monoclinic AlNbO4 (space group C2/m) by r²SCAN+D3(BJ)-ATM => mean clamped-ion dielectric constant 3.899, long-wavelength refractive index n∞ averaged over polarisation directions 1.974
SrBa₃SbBr₅ (space group Imm2) by r2SCAN => mean clamped-ion dielectric constant 3.866, long-wavelength refractive index n∞ averaged over polarisation directions 1.966